Ir(111)-(2×2) with 0.25 ML of O in fcc sites, surface Ir atom (bonded to 9 Ir, and to S of the adsorbate; 1.1 Å below the adsorbate-free surface's top heavy atom) beside reacted SF4 (split into F2OS (with O from the slab, on Ir) and 2 × F (on Ir)), adsorbate coverage of 0.98 per nm²
functional: RPBE ΔSCF on r2SCAN+rVV10 geometries
remark: its lab check passed, but had no case like this; other products may be lower
binding energy E$_{b}$ of the iridium 4f7/2 level with respect to the Fermi energy after calibration to one experimental line: 60.81 eV
Ir 4f7/2 chemical shift referenced to the substrate's own Ir 4f7/2 line: 0.00 eV